First-principles data

[PBE] Ta2O5 (space group P-1) (remark: doubtful: it includes the strain energy of another functional's geometry): heat of formation = -2.8 eV/atom; vs experiment: Ta2O5 (phase not stated): formation enthalpy = -2050 kJ/mol (298 K)
[PET-OMat-S (machine-learned potential)] In2Ga3AlN6 (space group Pm, no. 6): heat of formation = -0.4 eV/atom
[PET-OMat-S (machine-learned potential)] RhAuPb4 (space group I422, no. 97): heat of formation = -0.1 eV/atom
[PET-OMat-S (machine-learned potential)] TiPtNi2Si4 (space group Pm) (remark: doubtful: it relaxed to a cell whose proportions differ from the given one's by over 8%): heat of formation = -0.5 eV/atom
[PBEsol] InGa2NAs2 (space group P3m1, no. 156): heat of formation = 0.0 eV/atom
[AM05] TiCrCSi (space group R3m, no. 160) (remark: doubtful: it includes the strain energy of another functional's geometry): heat of formation = -0.4 eV/atom
[PBEsol] PbSi6C5Ge2 (space group R3m, no. 160): heat of formation = 0.4 eV/atom
[PBE] Na6InAuS4 (space group R-3) (remark: doubtful: it includes the strain energy of another functional's geometry): heat of formation = -0.8 eV/atom
[r2SCAN] Nb2WVO8 (space group Pmmm, no. 47) (remark: doubtful: it includes the strain energy of another functional's geometry): heat of formation = -2.5 eV/atom
[WC] Li2BiVO6 (space group P4/m, no. 83) (remark: doubtful: it includes the strain energy of another functional's geometry): heat of formation = -1.6 eV/atom
[PBEsol] SnCdSSe (space group R3m, no. 160): heat of formation = -0.5 eV/atom
[PBEsol] InAlN2 (space group P3m1, no. 156): heat of formation = -0.6 eV/atom
[PET-OMat-S (machine-learned potential)] CrMoN2 (space group P6_3/mmc, no. 194): heat of formation = -0.5 eV/atom
[PBE] MnFe6Pt (space group P4/mmm, no. 123): heat of formation = 0.0 eV/atom
[SCAN] ZrTiN2 (space group P-6m2, no. 187), P3m1 symmetry prior to optimization (remark: doubtful: it includes the strain energy of another functional's geometry): heat of formation = -1.8 eV/atom
[PET-OMat-S (machine-learned potential)] HgZnS2 (space group P6_3mc, no. 186): heat of formation = -0.4 eV/atom
[PBEsol] Mo2Ti3N5 (space group Immm, no. 71): heat of formation = -1.3 eV/atom
[r2SCAN] KTlCl2 (space group P-3m1, no. 164): heat of formation = -1.7 eV/atom
[SevenNet-l3i5 (machine-learned potential)] BaSrNI (space group R3m): heat of formation = -1.1 eV/atom
[rev-vdW-DF2] Re2SeTe3 (space group P3m1, no. 156): heat of formation = 0.2 eV/atom
[PBE] Ge3C (space group R3m, no. 160): heat of formation = 0.6 eV/atom
[rSCAN] WN (space group Fm-3m) (remark: doubtful: it includes the strain energy of another functional's geometry): heat of formation = 0.3 eV/atom; vs experiment: WN (δ, WC-type, P-6m2): formation enthalpy = -24.5 kJ/mol (298 K)
[PBEsol] Pb4S2SeTe (space group R3m, no. 160) (remark: doubtful: it includes the strain energy of another functional's geometry): heat of formation = -0.6 eV/atom
[PET-OMat-S (machine-learned potential)] Ni4SiHf3 (space group Pm): heat of formation = -0.5 eV/atom